Computed values

Calculations on monoclinic SrMgO4 [#5] with DD-r2SCANH yield a theoretical electronic band gap of 6.75 eV.

With MS2, we obtain for LiTiRhGe [F-43m] a theoretical electronic band gap of 1.32 eV.

With hybrid DFT (HSE06), we obtain for Zr6AuP2 [P-62m] a theoretical electronic band gap of 0.00 eV.

Calculations on CdInAlTe4 [I-4] (on the lattice of ZnInAlTe4) with hybrid DFT (HSE06) yield a theoretical electronic band gap of 1.93 eV.

Calculations on trigonal TaZr2W3C3 [#156] with hybrid DFT (HSE06) yield a theoretical electronic band gap of 0.00 eV.

Calculations on tetragonal Cs2CuAgPo2 [#115] with hybrid DFT (HSE06) yield a theoretical electronic band gap of 0.99 eV.

Calculations on monoclinic Ga3GeCN3 [#6] (at 4.5 GPa) with PBEsol+D3 yield a theoretical electronic band gap of 2.25 eV.

Calculations on rhombohedral Li2SnBr6 [#148] (at 4 GPa) with HSE06+D3 yield a theoretical electronic band gap of 3.18 eV.